First-principles data

Q: What does r2SCAN molecular dynamics give for the recoil ejection of WH from the surface of clean W(110) surface after addition of 1.2 H/nm² (recoil of 10.74 eV along the outward normal given to the entire WH group with the ligands it shares with neighbours, 10 W–W and 2 H–W bonds to the surface, W 1.10 Å beneath the top atom, cell area 0.85 nm², 0 K, one trajectory, leaving fragment counted as the kicked atoms and ligands that stayed on, excluding any that detached)?
A: The rise of the departing fragment (at 177.79 fs) is 3.51 Å, the rise of the departing fragment (at 239.74 fs) is 4.00 Å and the rise of the departing fragment (at 317.54 fs) is 4.50 Å.